Calculated properties

Crystal; Symmetry; Case; Method; Remark; Result
AlGa4NP4; P1; -; GFN1-xTB (tight binding); -; volume 20.1 Å³ per atom
SrMg2Bi2; P-1; Na substituting for Sr, 1 in 5; TM; -; calculated gap between filled and empty levels 0.000 eV
CsNaCuP; P21/m; silicon atom occupying a phosphorus lattice site, 1 out of 8; HSE; -; substitution energy 2.24 eV
Ti2Co4Al3; P-3m1; neutral Ti-on-Co antisite (8-fold site), 36-atom cell, from the pure elements; r²SCAN+rVV10; -; formation energy 1.74 eV
Au4Zn; R-3m; -; r²SCAN; -; formation energy -0.07 eV per atom
Ag2CuAl4; Cm; -; mBEEF; -; density of states within about 0.4 eV of the Fermi level 0.304 states/eV per atom
Ti3InS6; R-3; scandium atom occupying an indium lattice site, 1 out of 4; GGA-PBEsol; doubtful; density of states within about 0.4 eV of the Fermi level 0.511 states/eV per atom
Ba2CoNiGa4; P-1; -; PET-OMat-S (machine-learned potential); -; volume 22.5 Å³ per atom
Fe3B(010) surface; Pnma; 16.3 Å thick film; r²SCAN; -; magnetic moment 1.85 μB per atom
La2OSe2(100) surface; Cmc21; 8.3 Å thick film; HISS+SOC; -; calculated smallest direct gap 2.954 eV
Os2O2Br3Cl; C2; -; r²SCAN+D3(BJ); -; "density 6.994 g/cm³; mean distance to the nearest neighbour 2.178 Å; lattice constant a 5.255 Å; lattice constant b 11.82 Å; lattice constant c 5.258 Å; β of the conventional cell 90.22 °"
Fr2AgTlI6; Fm-3m; magnesium atom occupying a thallium lattice site, 1 out of 4; PET-MAD-S 1.6 (machine-learned potential); -; substitution energy -1.87 eV